Simulation summary

We ran HSE06 on r2SCAN geometries on an In atom (bonded to 5 O; to 6 O without the defect; 2.10 Å from the defect) at an O vacancy (charge +2; the missing O was bonded to 3 In and 1 Zn; nearest metals In at 2.1 Å, Zn at 2.2 Å, In at 2.4 Å, In at 2.9 Å and Ga at 3.0 Å) in InGaZnO4 in the amorphous phase (remark: such values missed their lab check, which had only other elements; a learned potential made the glass) and found that its C_Q (e²qQ/h) of ¹¹⁵In is 136 MHz.

When the gas-phase reaction Ru(acac)3 → Ru(CH3C(O)CHCO)(acac)2 + CH3 (acac: acetylacetonate) is calculated with ωB97M-V//PBE0-D3(BJ) (remark: not checked against measurements), the reaction enthalpy Δ_rH at T = 298 K is 266.7 kJ/mol.

When the reaction of Si(OH)3(NH2) with H2O in water to give NH3 and Si(OH)4 (non-ionized species at 1 mol·L⁻¹ in pure water, solvent not modeled explicitly) is calculated with r2SCAN-D4/SMD//B3LYP-D4 (remark: checked against only a few measurements), the Δ_rG(25 °C) is -47.3 kJ/mol.

When SiF adsorbed on Mo(111) is calculated with optB88-vdW//rev-vdW-DF2 (remark: the same calculation in rev-vdW-DF2 missed its lab check; some starts fell apart, so it may be short-lived), the formation energy relative to HF(g), SiH4(g) and H2(g) is -2.78 eV.

We ran r2SCAN with spin–orbit coupling + Boltzmann transport with a constant mean free path on intermetallic La4RuCd [F-43m, cubic] (cell and coordinates from the r²SCAN meta-GGA) (remark: the same calculation in r2SCAN missed its lab check) and found that its ordinary Hall coefficient for ω_cτ ≪ 1 at 295 K (R_H < 0 for electrons) is -1.57 ×10⁻¹⁰ m³/C.

When the reaction CHNH* → CH* + NH* on Si-terminated IrSi(011) (axes b < a < c) is calculated with harmonic transition-state theory on r2SCAN+rVV10//rev-vdW-DF2 (remark: the same calculation in rev-vdW-DF2 missed its lab check on barriers), the log10(k_1/s⁻¹), forward step, T = 200 °C is -5.9, the log10(k_1/s⁻¹), forward step, T = 300 °C is -2.6, the log10(k_1/s⁻¹), forward step, T = 400 °C is -0.3 and the log10 of the backward rate constant in site⁻¹ s⁻¹ at 300 °C and unit coverages is 9.6.

We ran r2SCAN on an O atom (bonded to 1 In, 1 Ga and 1 Zn; 2.84 Å from the defect) at an O vacancy (charge +2; the missing O was bonded to 3 Ga; nearest metals Ga at 2.5 Å, Ga at 2.6 Å, Ga at 2.8 Å, Zn at 3.5 Å and Ga at 3.6 Å) in amorphous oxide with a metal composition of In:Ga:Zn = 1:2:1 (remark: not checked against measurements; a learned potential made the glass; includes a lasting rearrangement of the glass; without the cell's charged background, about 0.2 eV higher per unit of positive charge; with the core hole its sign may differ) and found that its initial-state O 1s core-level shift (CLS) from the mean O binding energy in the defect-free film is 0.04 eV and its initial-state oxygen 1s core-electron binding energy minus that of the same atom without the defect is 0.20 eV.

When CH3OH* → CH3O* + H* on Rh(111) precovered with 6.0 CO/nm² (slab cell with a surface area of 1.01 nm²) is calculated with harmonic transition-state theory on rev-vdW-DF2 (remark: this method missed its lab check on clean surfaces' barriers), the log10(k_1/s⁻¹), forward step, T = 200 °C is 2.9, the log10(k_1/s⁻¹), forward step, T = 300 °C is 4.8, the log10(k_1/s⁻¹), forward step, T = 400 °C is 6.1 and the log10 of the backward rate constant in site⁻¹ s⁻¹ at 300 °C and unit coverages is 4.0.

When titanium nitride (TiN) is calculated with optB88-vdW//rev-vdW-DF2 (remark: not checked against measurements), the ΔE_f is -1.93 eV/atom. Measurements on it find a formation enthalpy of -80.5 kcal/mol (face-centred cubic).

When P42/nmc tetragonal ZrO2 containing 3.12% titanium on the metal sites (cell and ions relaxed to zero stress, single Zr31TiO64 SQS cell) is calculated with r2SCAN+rVV10 (remark: not checked against measurements), the Hill bulk modulus, B_H is 192 GPa and the polycrystalline shear modulus in the Hill approximation is 69 GPa.

When BO* dissociation to B* and O* on the Al-terminated Al3Ti(110) surface is calculated with RPBE//rev-vdW-DF2 (remark: not checked against measurements; the surface itself rearranges), the ΔE_r (each adsorbed species calculated separately) is 0.58 eV.

When a Ga atom (bonded to 5 O; 3.46 Å from the defect) at an O vacancy holding one H (charge -1; as H on metal; the missing O was bonded to 2 In, 1 Ga and 1 Zn; nearest metals In at 2.0 Å, In at 2.2 Å, Ga at 2.2 Å, Zn at 2.3 Å and Ga at 3.5 Å) in amorphous oxide with a metal composition of In:Ga:Zn = 1:3:2 is calculated with r2SCAN (remark: not checked against measurements; a learned potential made the glass; metals trap two of the electrons, and in HSE06 such forms are almost never as stable as charge +1; without the cell's charged background, about 0.2 eV higher per unit of positive charge; with the core hole its sign may differ), the initial-state Ga 1s core-level shift (CLS) from the mean Ga binding energy in the defect-free film is 0.38 eV and the initial-state gallium 1s core-electron binding energy minus that of the same atom without the defect is -0.01 eV.

When Hf0.5Zr0.5O2 (Pca2₁) (cell and ions relaxed to zero stress, single Hf16Zr16O64 SQS cell) is calculated with r2SCAN (remark: not checked against measurements), the mean optical dielectric constant is 4.88.

When the reaction Si-CH3 + H2S → Si-SH + CH4 of one molecule with one Si-CH3 bond in Si36N22C28H54 model of a-SiCN:H at 39 at% H (single site chosen for a low-energy transition state: bond length 1.87 Å, Si under attack with 1 N and 3 C neighbors, departing C with 3 H and 1 Si neighbors and angles to the bond of 111°, 111° and 112°) is calculated with transition-state theory on r2SCAN+rVV10 (remark: not checked against measurements; the glass is a bond-switching model; may be several orders of magnitude too high; the highest of 2 saddles; a higher saddle may lie on the way; no tunnelling or back reaction), the base-10 logarithm of the unimolecular rate constant in s⁻¹ for reaction of the pre-reactive complex at 25 °C is -13.6 and the log10 of the reaction rate per bond in s⁻¹ at 25 °C, in equilibrium with the gas at 1 bar is -16.6.

We ran r2SCAN on r2SCAN+rVV10 geometries on a surface Ru atom (bonded to 3 H and 9 Ru, and to Zr of the adsorbate; level with the adsorbate-free surface's top heavy atom) beside intact adsorbed Zr(NMe2)4 on Ru(0001) surface with a monolayer of hydrogen adsorbed at fcc hollow sites (surface coverage 0.99 nm⁻²) (remark: partly dissociated, with a bond stretched by over 18%; a bond of the surface opens) and found that its net Bader charge of the ruthenium atom in the ground state is 0.18 e and its Q_Bader of Ru (final state, incl. core-hole charge) is -0.13 e.

When the gas-phase reaction AlH(CH3)F → Al(CH2)F + H2 is calculated with ωB97M-V//PBE0-D3(BJ) (remark: not checked against measurements; the program warned about an electronic state), the reaction enthalpy Δ_rH at T = 298 K is 310.9 kJ/mol.

We ran HSE06 on Cu on Hf's site in HfO2 [Pca21] (remark: this charge state isn't settled) and found that its Cu–O nearest-neighbour bond length for charge +5 is 1.77 Å and its displacement of Cu from the lattice site in charge state +5 is 1.07 Å.

When Mg/Ta co-substituted wurtzite GaN with cation-site fractions of 25% Mg and 12.5% Ta (cell and ions relaxed to zero stress, single Ga30Mg12Ta6N48 SQS cell) is calculated with r2SCAN+rVV10 (remark: not checked against measurements), the static dielectric constant in the c-plane, strain-clamped is 10.27 and the ε_33^S (static) is 11.93.

When RuCpEt(CO)2 adsorbed on amorphous Si3N4 with 4.3 NH2 and 4.3 NH per nm² (coverage 0.86 × 10¹⁴ cm⁻², molecular state) is calculated with r2SCAN+rVV10 (remark: one small patch, and a learned potential made the glass; the surface is metastable, as it has a lower form; at best metastable, as a reacted form is lower in r2SCAN+rVV10), the E_def(surface) is 0.02 eV, the adsorbate preparation energy is 0.03 eV, the adsorbate-surface interaction energy relative to the deformed fragments is -0.86 eV and the adsorption energy contribution from nonlocal vdW correlation is -0.50 eV.

We ran rev-vdW-DF2//r2SCAN+rVV10 on the etch step (*Ge)2(*GeH)GeH + HCl(g) → (*Ge)2(*GeH)GeCl + H2(g) (HCl replacing H) on Ge(100)(2×1) with two H atoms per dimer (one on each Ge) (A_cell = 1.28 nm²) (remark: r2SCAN+rVV10 missed its lab check on barriers) and found that its E(TS) − E(adsorbed reactants) is 1.01 eV, its transition-state energy minus the sum of the isolated reactant energies is 0.81 eV, its activation energy of the reverse reaction starting from the adsorbed products is 1.61 eV and its effective barrier (largest energy rise from an earlier to a later state along the pathway, including desorption) is 1.01 eV.

We ran r2SCAN on an O atom (bonded to 4 Zn; to 1 In and 3 Zn without the defect; 3.88 Å from the defect) at an O vacancy (charge +2; the missing O was bonded to 1 In and 3 Zn; nearest metals Zn at 2.0 Å, Zn at 2.3 Å, In at 2.6 Å, Zn at 2.7 Å and Zn at 3.3 Å) in amorphous In-Zn-O with In:Zn = 1:3 (remark: not checked against measurements; a learned potential made the glass; without the cell's charged background, about 0.2 eV higher per unit of positive charge; with the core hole its sign may differ) and found that its initial-state O 1s core-level shift (CLS) from the mean O binding energy in the defect-free film is 0.59 eV and its initial-state oxygen 1s core-electron binding energy minus that of the same atom without the defect is 0.43 eV.

We ran LAK + defect scattering theory on a Ca antisite on the Al site in intermetallic Al2Ca [Fd-3m, cubic] (remark: not checked against measurements) and found that its specific residual resistivity (dilute limit) is 17.7 μΩ cm per at.%.

When an O atom (bonded to 1 In, 2 Ga and 1 Zn at 1.87 to 2.09 Å) in amorphous In-Ga-Zn oxide (In:Ga:Zn = 2:3:1) (defect-free, quenched sample 2) is calculated with r2SCAN (remark: such values missed their lab check; a learned potential made the glass), the ¹⁷O quadrupolar coupling constant C_Q is 2.05 MHz and the η_Q is 0.71.

We ran r2SCAN + transition-state theory on H_i in a-In-Ga-Zn-O (In:Ga:Zn = 1:3:6) (structure 1, 154 atoms per cell) (remark: a learned potential made the glass; the activation energy is too high, to judge by measurements) and found that its log10 of the defect diffusion coefficient in cm²/s for charge state +1 at 100 °C is -17.1, its log10 of the defect diffusion coefficient in cm²/s for charge state +1 at 200 °C is -13.7, its log10 of the defect diffusion coefficient in cm²/s for charge state +1 at 300 °C is -11.5 and its log10 of the defect diffusion coefficient in cm²/s for charge state +1 at 400 °C is -10.0.